Crystal & Functional & Remark & Log10 of the desorption rate constant in s⁻¹ (200 °C) & Log10 of the desorption rate constant in s⁻¹ (300 °C) & Log10 of the desorption rate constant in s⁻¹ (400 °C) \\
\hline
BCl3 adsorbed on Mo(321) & detailed balance with unit sticking on RPBE//rev-vdW-DF2 & the same calculation in rev-vdW-DF2 missed its lab check on binding energies; some starts fell apart, so it may be short-lived & 3.1 & 5.3 & 6.9 \\
CH2CCH2 adsorbed on Ru(10-11) & detailed balance with unit sticking on rev-vdW-DF2 & this method missed its lab check on binding energies & -13.5 & -8.1 & -4.3 \\
MoO2Cl2* on tetragonal MoSi2(110) (Mo/Si termination) & detailed balance with unit sticking on r²SCAN+rVV10//rev-vdW-DF2 & the same calculation in rev-vdW-DF2 missed its lab check on binding energies & -22.6 & -15.4 & -10.4 \\